Computed values

compound & symmetry & case & method & remark & result \\
\hline
tetragonal CuNiTi$_{4}$ & P4/mmm, no. 123 & Zn atom occupying a Ni lattice site, 1 out of 4 & r2SCAN meta-GGA & - & lattice constant a 2.922 angstrom; unit cell dimension c 10.57 angstrom; avg. dopant–NN distance (8 neighbors) 2.674 angstrom; relative change in volume per atom 1.331 % \\
rhombohedral CaTiO$_{3}$ (calcium titanium oxide) & R$\bar{3}$, no. 148 & (10$\bar{1}$1) surface plane, 8.7 Å thin film & HSE06 hybrid DFT & - & E$_{vac}$ − E$_{CBM}$ 0.93 eV \\
monoclinic Ni$_{3}$TiSi$_{4}$ & Pm, no. 6 & neutral Si-site vacancy (site 3 of 4), 32-atom supercell, referenced to the pure elements & HSE06 hybrid DFT & doubtful: it includes the strain energy of another functional's geometry & defect formation enthalpy ΔH$_{f}$ 2.09 eV \\
(100) tetragonal AlCoTi surface & I4mm, no. 107 & 5.6 Å thin film & BEEF-vdW & doubtful: it includes the strain energy of another functional's geometry & surface energy σ 2.30 J m⁻² \\
(110) tetragonal CuRuNb surface & I4mm, no. 107 & 6.8 Å thin film & r2SCAN+D3(BJ)-ATM & - & D(E) averaged from about 0.2 eV below to about 0.2 eV above E$_{F}$ 0.761 states/eV per atom \\
trigonal Ti$_{4}$HfTe$_{10}$ & P$\bar{3}$m1, no. 164 & Se atom occupying a Te lattice site (site 5 of 5), 1 out of 30 & r2SCAN+rVV10 & - & D(E) averaged from about 0.4 eV below to about 0.4 eV above E$_{F}$ 0.450 states/eV per atom \\
Cd5OS4 & I-4m2 & Te substituting for S (site 2 of 2), 1 in 12 & r2SCAN meta-GGA & - & ΔE$_{sub}$ 0.90 eV \\
hexagonal perovskite Ta$_{4}$Ba$_{5}$O$_{15}$ & - & Ru atom occupying a Ta lattice site (3-fold site), 1 out of 4 & r2SCAN meta-GGA & - & net μ$_{spin}$ per cell 3 μ_B \\